Computed values

SnSiF6 (P1) was studied in r2SCAN meta-GGA, where its shear elastic modulus equals 15.4 GPa and its Young's modulus equals 39 GPa.
barium hydride chloride (P4/nmm) was studied in DFT (PBEsol), where its total magnetic moment per atom equals 0.00 Bohr magnetons per atom.
Within r2SCAN+rVV10, YOTeBr (P4/nmm) is found to have a volume per atom of 24.1 A^3/atom.
elpasolite Cs2NaSbCl6 was studied in r2SCAN meta-GGA, where its total magnetic moment per atom equals 0.00 Bohr magnetons per atom.